Calculated properties

monoclinic SrCa3O8 (P2) by PBEsol -> energy of formation -2.03 eV per atom
tetragonal CdIn2GeAs4 (I-42m) by PET-OMat-S+D3(BJ) (machine-learned potential) -> energy of formation -0.09 eV per atom
rhombohedral RuPt2Al4 (R-3m) by r2SCAN+SOC (remark: doubtful: it includes the strain energy of another functional's geometry) -> energy of formation -1.02 eV per atom
rhombohedral SrCaPtAl (R3m) by SevenNet-l3i5 (machine-learned potential) -> energy of formation -0.70 eV per atom
trigonal PbWF6 (P312) by r²SCAN -> energy of formation -2.43 eV per atom
orthorhombic BaSr2CaO4 (Cmmm) by MACE-MPA-0 (machine-learned potential) -> energy of formation -2.80 eV per atom
CoSnSi (P21/m) by AM05 -> energy of formation -0.30 eV per atom
ZrTa3Si2Ge2Te4 (Fmm2) by HSE06+D3(BJ) -> energy of formation -0.56 eV per atom
orthorhombic InGaAl3Sb5 (Imm2) by BEEF-vdW -> energy of formation -0.13 eV per atom
La4Au2O (I4/mmm) by PBEsol -> energy of formation -1.24 eV per atom
Sn2GeSi (I-42d) by PET-OMat-S (machine-learned potential) -> energy of formation 0.09 eV per atom
rhombohedral Fe5CoTe6 (R-3) by HSE06 -> energy of formation -0.17 eV per atom